First-principles data

Calculations on a neutral Ge atom on Si's site in Cl-covered Si(110) (1.25 nm² cell) with HSE06-D3(BJ)//r²SCAN+rVV10 (remark: r2SCAN+rVV10 missed its lab check; includes the strain of a crowded layer) yield an E<sub>seg</sub> (layer 6 → top layer), negative if favorable of 0.40 eV, an E<sub>seg</sub>(6→2), negative = favourable of 0.04 eV, a segregation energy from the sixth atomic layer to the third atomic layer, negative if favourable of 0.01 eV and an energy change on moving the atom from the sixth to the fourth layer of 0.00 eV.